First-principles data

1. Bi10Mo3O24 in C2, carbon atom occupying an oxygen lattice site (C_O), Wyckoff position 4c at (0.18, 0.14, 0.84), growth conditions giving the defect its lowest formation energy: r2SCAN with HSE06 band edges (remark: further charges may be stable) formation energy in the +2 charge state with the Fermi level at the valence band maximum 0.21 eV